DFT results

At the r2SCAN meta-GGA level, orthorhombic ZrMoN2 in Pnma shows an absorptive part of the interband relative permittivity at 3 eV of 16 and an absorptive part of the interband relative permittivity at 5 eV of 8.3. According to r2SCAN meta-GGA, triclinic Hf15SiO32 in P1 has an energy above the convex hull of 52 meV atom⁻¹, an atomisation energy per atom of 7.69 eV/atom, a D_calc of 9.74 g/cc, a heat of formation with spin-orbit effects included of -3.701 eV/atom and an E_coh with spin-orbit coupling of 7.57 eV/atom. According to r2SCAN meta-GGA, Ba3Cu6Ga5 in Immm has a reflectance at 450 nm of 47 %, a reflectance at 550 nm of 56 %, a reflectance at 633 nm of 59 % and a reflectance at 650 nm of 60 %. According to HSE06 hybrid DFT, monoclinic Ba3Th2ZrAs6 in C2/m has a theoretical minimum direct band gap of 0.77 eV, a bandgap calculated with spin–orbit coupling (SOC) of 0.15 eV and a theoretical Eg^dir (with SOC) of 0.57 eV.